| formula | symmetry | theory | remark | energy measured from that of the Fmm2 ordering with an unlike-pair fraction of 75% [meV/atom] |
|---|---|---|---|---|
| monoclinic Ta4Co3Ir3Al6 | C2, #5 | MS-B86bl | doubtful: it includes the strain energy of another functional's geometry | -5.448 |